Computed values

chalcopyrite CuGaSe2 (111) | r2SCAN+rVV10 (remark: may be polar) | surface energy: 0.7 J/m²
Cd2AuAlS4 (110) [I-42m, #121] | r2SCAN | surface energy: 0.4 J/m²
Ag2CuPSe4 [I-4], (211) surface | r2SCAN+rVV10 (remark: may be polar) | surface energy: 0.5 J/m²
Zn3Ge5Re4O6N10 (0001) [R3m, #160] | r2SCAN (remark: may be polar) | surface energy: 1.8 J/m²
BiInO4 (111) [P2/c, #13] | r2SCAN | surface energy: 1.0 J/m²
Tl3Sc5O12 (001) [Pm, #6] | r2SCAN | surface energy: 1.3 J/m²
LuB2C2 [P4/mbm], (101) surface | r2SCAN | surface energy: 1.9 J/m²
LaI2Cl [Cmcm], (043) surface | r2SCAN+rVV10 (remark: perhaps lowered by a distortion) | surface energy: 0.1 J/m²
Sc5O7 [C2/m], (001) surface | r2SCAN+rVV10 | surface energy: 1.5 J/m²
Al7BN8 (010) [Cm, #8] | r2SCAN+rVV10 | surface energy: 3.0 J/m²
Zn4PS2Br (010) [Pmn2_1, #31] | r2SCAN | surface energy: 0.4 J/m²
Pt17Ge9 [Amm2], (113) surface | r2SCAN | surface energy: 1.2 J/m²
W2AlC [P63/mmc], (10-11) surface | r2SCAN | surface energy: 2.2 J/m²
FeNbO4 (010) [Cc, #9] | r2SCAN | surface energy: 0.6 J/m²
SrTbIr4 (0001) [R-3m, #166], a different cut | r2SCAN | surface energy: 1.3 J/m²
MoBS3 [P-3m1], (0001) surface | r2SCAN+rVV10 | surface energy: 0.2 J/m²
Nb2Al2GeSi (001) [Pmma, #51] | r2SCAN | surface energy: 1.1 J/m²
LaAcO3 (11-22) [P3m1, #156] | r2SCAN+rVV10 | surface energy: 1.2 J/m²
TaVO5 (11-2) [P2_1/c, #14] | r2SCAN+U+rVV10 (remark: perhaps lowered by a distortion) | surface energy: 0.8 J/m²
Ti2BN [I41/amd], (112) surface | r2SCAN | surface energy: 2.1 J/m²
Cu4Hf3O8 (0001) [R-3m, #166] | r2SCAN (remark: may be polar) | surface energy: 1.7 J/m²
RaPb2TeSe2 [P-3m1], (01-13) surface | r2SCAN | surface energy: 0.3 J/m²
CsGaRhRuO6 (001) [C222_1, #20] | r2SCAN+rVV10 (remark: may be polar) | surface energy: 0.7 J/m²
BaCu5Si3 (001) [Cmcm, #63] | r2SCAN | surface energy: 1.2 J/m²
YCo3GeB (10-12) [P6/mmm, #191] | r2SCAN | surface energy: 2.1 J/m²
Zr4Ge3Si5 [Amm2], (001) surface | r2SCAN | surface energy: 1.9 J/m²
Re3Co (02-21) [R-3m, #166] | r2SCAN | surface energy: 3.1 J/m²
SrCu2GeS4 (001) [I-42m, #121] | r2SCAN+rVV10 (remark: may be polar) | surface energy: 1.0 J/m²
Ga5Al3SiO14 (20-1) [Cm, #8] | r2SCAN | surface energy: 1.2 J/m²
Ga37As34 [P3m1], (11-20) surface | r2SCAN+rVV10 | surface energy: 0.7 J/m²
PbBAsO5 [P31], (10-10) surface | r2SCAN | surface energy: 0.4 J/m²
MnCo5Pt4 [C2/m], (11-2) surface | r2SCAN | surface energy: 1.8 J/m²